First-principles data

Within TASK, interstitial H near the SiO2/Si0.75Ge0.25(110) interface, with the Si0.75Ge0.25 strained to Si (0.1 Å into the Si0.75Ge0.25 from interface 2, 2 Si neighbours at charge +1, 1 Si at charge -1) (remark: one site in one model; its depth differs with its charge; the same calculation in HSE06 missed its lab check) is found to have a transition level above valence band of Si0.75Ge0.25 (+1/-1) of 0.28 eV.